At the vdW-DF level, ScCuGe (P-62m) (remark: doubtful: it includes the strain energy of another functional's geometry) shows a ΔHf of -0.56 eV atom⁻¹.
According to DFT-HSE06, Ga5MgO8 (F-43m, no. 216) (remark: doubtful: it includes the strain energy of another functional's geometry) has a ΔHf of -1.97 eV atom⁻¹.
According to PET-OMat-S (machine-learned potential), CoRhSb4 (Pc, no. 7) has a ΔHf of -0.29 eV atom⁻¹.
At the DFT-r2SCAN level, LaNi3Zn2 (Cmcm, no. 63) shows a ΔHf of -0.27 eV atom⁻¹.
According to PET-OMat-S (machine-learned potential), Co2CuIn6Ni6 (R-3, no. 148) has a ΔHf of 0.03 eV atom⁻¹.
According to SCAN, B3C5U4 (Pmm2, no. 25) (remark: doubtful: it includes the strain energy of another functional's geometry) has a ΔHf of -0.31 eV atom⁻¹.
At the r2SCAN+rVV10 level, Ge2O3 (R-3, no. 148) shows a ΔHf of -1.65 eV atom⁻¹.
According to PET-OMat-S (machine-learned potential), Ni4P2Sr (P4_2/mnm, no. 136) has a ΔHf of -0.58 eV atom⁻¹.